Computed values

When Zr$_{4}$Ru [I4/m, tetragonal] is calculated with LDA, the electronic DOS in a window of about ±0.4 eV centered on the Fermi energy is 1.118 states/eV per atom. When nickel incorporated on the copper sublattice (site 4 of 4) in CoCu [P3m1, trigonal] (6.25% Ni substitution) is calculated with PBEsol, the electronic DOS in a window of about ±0.4 eV centered on the Fermi energy is 0.748 states/eV per atom, the spin polarization near the Fermi level is -48.52 %, the total spin moment per cell is 25.54 μ_B and the largest single-site spin moment (m$_{max}$) is 1.669 μ_B. We ran r2SCAN on BaSr2Ag6 [P6/mmm] and found that its electronic DOS in a window of about ±0.4 eV centered on the Fermi energy is 0.391 states/eV per atom. When nickel incorporated on the platinum sublattice (site 3 of 4) in HfPt$_{9}$Zn$_{2}$ [P4/mmm, tetragonal] (1 out of 18) is calculated with HSE06, the electronic DOS in a window of about ±0.4 eV centered on the Fermi energy is 0.540 states/eV per atom. We ran PBEsol on Sc$_{3}$Co$_{2}$Ni$_{7}$ [C2/m, monoclinic] and found that its electronic DOS in a window of about ±0.4 eV centered on the Fermi energy is 1.034 states/eV per atom, its spin polarization near the Fermi level is -32.04 % and its largest single-site spin moment (m$_{max}$) is 1.309 μ_B. We ran r2SCAN on lithium incorporated on the gold sublattice (site 1 of 2) in Au$_{3}$Ag [I4/mmm, tetragonal] (1 out of 24) and found that its electronic DOS in a window of about ±0.4 eV centered on the Fermi energy is 0.265 states/eV per atom. We ran optB88-vdW on a neutral indium-site vacancy in indium(I) selenide [P6$_{3}$/mmc, hexagonal] (24-atom host supercell) and found that its electronic DOS in a window of about ±0.4 eV centered on the Fermi energy is 0.163 states/eV per atom. When iodine incorporated on the tellurium sublattice (6-fold site) in Nb$_{3}$Te$_{4}$ [P6$_{3}$/m, hexagonal] (1 out of 16) is calculated with HSE06, the electronic DOS in a window of about ±0.4 eV centered on the Fermi energy is 0.283 states/eV per atom. We ran MN15-L on Ag substituting for Pt (site 1 of 3) in Na3Pt10Si5 [R32] (1 in 20) and found that its electronic DOS in a window of about ±0.4 eV centered on the Fermi energy is 0.285 states/eV per atom. When iodine incorporated on the tellurium sublattice in 1T-hafnium ditelluride (1 out of 18) is calculated with r²SCAN+D3(BJ), the electronic DOS in a window of about ±0.4 eV centered on the Fermi energy is 0.267 states/eV per atom. We ran HSE06 on Sr4Pd6Zn2Al7Ga [I-42m] and found that its electronic DOS in a window of about ±0.4 eV centered on the Fermi energy is 0.449 states/eV per atom and its mixing energy relative to Sr$_{2}$Pd$_{3}$ZnGa$_{4}$ and Sr$_{2}$Pd$_{3}$ZnAl$_{4}$ in the P$\bar{4}$m2 structure is 5.461 meV atom⁻¹. We ran r²SCAN+rVV10 on iron incorporated on the niobium sublattice in NbMoSe$_{2}$Te$_{2}$ [P$\bar{6}$m2, hexagonal] (1 out of 4) (remark: doubtful: a missing or small moment may come from starting with too little spin, or none) and found that its electronic DOS in a window of about ±0.4 eV centered on the Fermi energy is 0.405 states/eV per atom. When MnCo4Ge6 [I-42m] is calculated with LDA, the electronic DOS in a window of about ±0.4 eV centered on the Fermi energy is 0.450 states/eV per atom, the spin polarization near the Fermi level is -19.08 % and the largest single-site spin moment (m$_{max}$) is 3.682 μ_B. We ran PBEsol on CoNi$_{3}$Al$_{4}$ [Pmmm, orthorhombic] and found that its electronic DOS in a window of about ±0.4 eV centered on the Fermi energy is 0.505 states/eV per atom. When Pt$_{6}$Pd$_{2}$Cu [P$\bar{6}$m2, hexagonal] is calculated with MS-B86bl, the electronic DOS in a window of about ±0.4 eV centered on the Fermi energy is 1.251 states/eV per atom. When antimony incorporated on the silicon sublattice in Zr$_{3}$GeSi [C2/m, monoclinic] (1 out of 6) is calculated with TM, the electronic DOS in a window of about ±0.4 eV centered on the Fermi energy is 0.703 states/eV per atom. When La6BiO12 [R-3] is calculated with PBEsol, the electronic DOS in a window of about ±0.4 eV centered on the Fermi energy is 0.849 states/eV per atom. We ran HSE06 on NbW$_{3}$CN$_{3}$ [Cm, monoclinic] and found that its electronic DOS in a window of about ±0.4 eV centered on the Fermi energy is 0.310 states/eV per atom. We ran r2SCAN on a neutral gold-site vacancy (11-fold site) in Au$_{7}$Ag$_{2}$In$_{2}$ [C2/m, monoclinic] (33-atom host supercell) and found that its electronic DOS in a window of about ±0.4 eV centered on the Fermi energy is 0.297 states/eV per atom. We ran rMS-RPBEl on Ga$_{12}$Al$_{6}$O$_{2}$N$_{13}$As$_{3}$ [P3, trigonal] (far configuration) and found that its electronic DOS in a window of about ±0.4 eV centered on the Fermi energy is 0.089 states/eV per atom. When Sc$_{3}$SiSe$_{2}$ [C2/c, monoclinic] is calculated with r2SCAN, the electronic DOS in a window of about ±0.4 eV centered on the Fermi energy is 0.319 states/eV per atom. When a neutral zirconium-site vacancy in Zr$_{2}$CuAs$_{4}$ [P$\bar{4}$m2, tetragonal] (28-atom host supercell) is calculated with r2SCAN, the electronic DOS in a window of about ±0.4 eV centered on the Fermi energy is 0.319 states/eV per atom. When Ta$_{2}$TiNb$_{3}$Mo$_{10}$ [Amm2, orthorhombic] is calculated with PBEsol, the electronic DOS in a window of about ±0.4 eV centered on the Fermi energy is 0.653 states/eV per atom, the Hill shear modulus is 97.50 GPa, the polycrystalline Young's modulus (Hill) is 257.9 GPa, the highest zone-center phonon frequency of the computed cell is 283.6 cm⁻¹, the mixing energy relative to TaNb$_{2}$Mo$_{5}$ and TaTi$_{2}$Mo$_{5}$ in the I4/mmm structure is -6.044 meV atom⁻¹ and the Poisson's ratio (Voigt–Reuss–Hill average) is 0.323. We ran r²SCAN+rVV10 on a neutral Ta-on-Fe antisite in TiTaFeCo [F-43m] (32-atom cell) and found that its electronic DOS in a window of about ±0.4 eV centered on the Fermi energy is 0.619 states/eV per atom, its spin polarization near the Fermi level is 55.26 % and its largest single-site spin moment (m$_{max}$) is 1.399 μ_B.